formula  system  method  remark  nuclear quadrupole coupling constant C_Q of ¹⁷O [MHz]
amorphous InGaZnO4 (cooled at 3 K/ps)  O atom (bonded to 2 Ga and 1 Zn; to 3 Ga and 1 Zn without the defect; 3.03 Å from the defect) at an O vacancy holding one H (charge +1; as H on metal; the missing O was bonded to 2 In and 1 Ga; nearest metals Ga at 1.9 Å, In at 2.0 Å, In at 2.4 Å, Ga at 3.3 Å and Zn at 3.4 Å)  HSE06 on r²SCAN geometries  such values missed their lab check; a learned potential made the glass  3.35